Simulation summary

Formula; Symmetry; System; Method; Remark; Result
NbCo3; P4/mmm, no. 123; platinum substitutional on cobalt (Pt_Co) (site 1 of 2), under -2% of biaxial strain in the (001) plane, 8.33% Pt; PBE; -; "lattice constant a 3.557 Å; lattice constant c 3.788 Å; mean distance from the doped site to its 12 nearest neighbours 2.615 Å; change in volume per atom 2.389 %"
InGaP2; Cm; -; GFN1-xTB (tight binding); -; volume 24 Å³ per atom
Al4P3As; Cm; -; PBEsol; -; volume 21 Å³ per atom
In3Ga2P4As; Imm2; (010) surface, 4.1 Å film; PBEsol; -; surface energy 0.6 J/m²
W2Mo5; C2/m, no. 12; -; EAM (force field); -; volume 16 Å³ per atom
GaAl5AsP5; Pmm2, no. 25; neutral phosphorus antisite on the aluminum site (P_Al) (next to 4 P), 24-atom cell; HSE06; doubtful; net spin moment of the cell 0.000 μB
SrCaSi (010); Pnma, no. 62; 9.8 Å film; HSE06@PBE; -; electron affinity 2.3 eV
Ge4SnSiN8; R3m, no. 160; -; vdW-DF-C09; -; volume 11 Å³ per atom